DFT results

## amorphous SiO<sub>2</sub> surface with 4.1 OH groups per nm², band of the O-H stretch of hydrogen-bonded OH bonded to Ru and Si (one mode per cell) at the reacting site before the step O-H* + O-Ru(EtCp)* → (O)2Ru* + EtCpH (earlier: Ru(EtCp)(dmpd) binds at O-H and loses dmpd as Hdmpd; dmpd = 2,4-dimethylpentadienyl), computational cell 1.5 nm² in area
r2SCAN+rVV10 results
remark: such values missed their lab check in r2SCAN+rVV10; one small patch, and a learned potential made the glass; rough for a hydrogen-bonded group
anharmonic vibrational frequency in the Morse approximation: 3151 cm^-1